First-principles data

* In4AuLiSr2 in No. 38: AM05 (remark: doubtful: it includes the strain energy of another functional's geometry) formation energy per atom -0.47 eV atom⁻¹
* CuNi2 in No. 71: HSE06 formation energy per atom -0.01 eV atom⁻¹
* AlInPSb in No. 160: PET-OMat-S (machine-learned potential) formation energy per atom -0.17 eV atom⁻¹
* Na2InBiI6 in R3: PET-OMat-S (machine-learned potential) formation energy per atom -0.91 eV atom⁻¹
* La4AsS3 in No. 166: PET-OMat-S (machine-learned potential) formation energy per atom -2.03 eV atom⁻¹
* ZnCuCoSr in No. 160: MACE-MPA-0 (machine-learned potential) formation energy per atom -0.01 eV atom⁻¹
* BiAgS2 in No. 166: PET-OMat-S (machine-learned potential) formation energy per atom -0.23 eV atom⁻¹ [expt.: BiAgS2 (phase not stated): formation enthalpy = -118.6 kJ/mol (298 K, EMF)]
* Fe2NbMn3 in No. 123: SevenNet-0 (machine-learned potential) (remark: doubtful: it relaxed to a cell whose proportions differ from the given one's by over 8%) formation energy per atom -0.02 eV atom⁻¹
* InGaAs2 in Imma: OFR2 (remark: doubtful: it includes the strain energy of another functional's geometry) formation energy per atom -0.07 eV atom⁻¹
* InLaGeN2O2 in No. 156: PBEsol formation energy per atom -1.02 eV atom⁻¹
* LiScSe2 in P3m1: PBEsol formation energy per atom -1.57 eV atom⁻¹
* ScGe3O6H3 in No. 160: LDA (remark: doubtful: it includes the strain energy of another functional's geometry) formation energy per atom -1.59 eV atom⁻¹
* In2Rh in No. 225: rMS-RPBEl formation energy per atom -0.30 eV atom⁻¹
* MoWTiSe6 in No. 156: r2SCAN+rVV10 formation energy per atom -0.83 eV atom⁻¹
* matlockite-type PbFBr: rVV10 formation energy per atom -1.91 eV atom⁻¹
* hexagonal NiSrO3 in No. 194: r2SCAN+rVV10 formation energy per atom -2.00 eV atom⁻¹